[DD-r2SCAN] aluminum nitride, vanadium substituting for Al, ground-state structure at each charge state q (remark: not checked against measurements): transition level above valence band (+2/+1) = 1.64 eV, pressure coefficient of the transition level's height above the valence band (+2/+1) = 3 meV/GPa, pressure coefficient of the transition level's depth below the conduction band (+2/+1) = 41 meV/GPa